DFT results

| Formula | System | Method | Remark | Result |
|---|---|---|---|---|
| a-In2O3 | In atom (neighbours O at 2.13, 2.18, 2.22, 2.40 and 2.44 Å; H at 1.81 Å; nearest metal In at 3.05 Å; 1.81 Å from the defect) at interstitial H (charge -1; as H on metal; nearest metals In at 1.8 Å, In at 2.0 Å, In at 2.9 Å, In at 3.1 Å and In at 3.1 Å) | LAK on r2SCAN geometries | such values missed their lab check, which had only other elements; a learned potential made the glass; usually not the lowest form at this charge; includes a lasting rearrangement of the glass | nuclear quadrupole interaction constant C_Q(¹¹⁵In) -325 MHz; ηQ 0.83 |
| amorphous In-Ga-Zn oxide (In:Ga:Zn = 5:1:6) | In atom (bonded to 5 O at 2.07 to 2.28 Å), defect-free, quenched sample 6 | r2SCAN | such values missed their lab check, which had only other elements; a learned potential made the glass | nuclear quadrupole interaction constant C_Q(¹¹⁵In) 284 MHz; ηQ 0.87 |
| amorphous In-Ga-Zn-O (In:Ga:Zn = 2:1:3) | In atom (neighbours O at 2.08, 2.25, 2.26, 2.27 and 2.29 Å; H at 1.97 Å; nearest metal Zn at 2.91 Å; 1.97 Å from the defect) at an O vacancy holding one H (charge -1; as H on metal; the missing O was bonded to 3 In and 1 Zn; nearest metals In at 2.0 Å, In at 2.1 Å, Zn at 2.4 Å, Zn at 3.2 Å and Zn at 3.2 Å) | r2SCAN | such values missed their lab check, which had only other elements; a learned potential made the glass; it may ionize in a larger cell; metals trap two of the electrons, and in HSE06 such forms are almost never as stable as charge +1; includes a lasting rearrangement of the glass | nuclear quadrupole interaction constant C_Q(¹¹⁵In) -149 MHz; ηQ 0.28 |
| amorphous indium-zinc oxide (5:1 In:Zn) | In atom (bonded to 6 O at 2.17 to 2.30 Å), defect-free, quenched sample 6 | HSE06 on r2SCAN geometries | such values missed their lab check, which had only other elements; a learned potential made the glass | nuclear quadrupole interaction constant C_Q(¹¹⁵In) 178 MHz |
| amorphous indium-gallium oxide (3:1 In:Ga) | In atom (bonded to 5 O at 2.04 to 2.44 Å), defect-free, quenched sample 8 | r2SCAN | such values missed their lab check, which had only other elements; a learned potential made the glass | nuclear quadrupole interaction constant C_Q(¹¹⁵In) 222 MHz; ηQ 0.24 |
| amorphous indium-gallium oxide (1:1 In:Ga) | In atom (bonded to 6 O; 3.68 Å from the defect) at an O vacancy holding one H (charge +1; as H on metal; the missing O was bonded to 1 In and 2 Ga; nearest metals Ga at 1.6 Å, In at 2.1 Å, Ga at 2.1 Å, In at 3.5 Å and Ga at 3.7 Å) | r2SCAN | such values missed their lab check, which had only other elements; a learned potential made the glass | nuclear quadrupole interaction constant C_Q(¹¹⁵In) -202 MHz; ηQ 0.34 |
| amorphous In-Ga-Zn oxide (In:Ga:Zn = 4:1:1) | In atom (bonded to 5 O; 3.44 Å from the defect) at interstitial H (charge +1; as a hydroxyl; nearest metals Zn at 2.3 Å, Ga at 2.5 Å, In at 2.6 Å, In at 3.4 Å and In at 3.4 Å) | HSE06 on r2SCAN geometries | such values missed their lab check, which had only other elements; a learned potential made the glass; includes a lasting rearrangement of the glass | nuclear quadrupole interaction constant C_Q(¹¹⁵In) 261 MHz |
| amorphous In-Ga-Zn-O (In:Ga:Zn = 3:2:1) | In atom (bonded to 5 O at 2.10 to 2.17 Å), defect-free, quenched sample 4 | r2SCAN | such values missed their lab check, which had only other elements; a learned potential made the glass | nuclear quadrupole interaction constant C_Q(¹¹⁵In) 250 MHz; ηQ 0.41 |